BEEF-vdW run on NbFe2Pd [P4/mmm, no. 123], neutral Nb-on-Pd antisite, relative to the pure elements, supercell of 32 atoms (remark: doubtful: it includes the strain energy of another functional's geometry) finished: formation energy = 1.59 eV
hybrid DFT (HSE06) run on scheelite-type YVO4 [I41/a], (101) surface, 13.7 Å film finished: calculated smallest direct gap = 4.703 eV [measured: bulk YVO4 (I41/amd): optical gap = 4.0 eV (absorption edge, approximate)]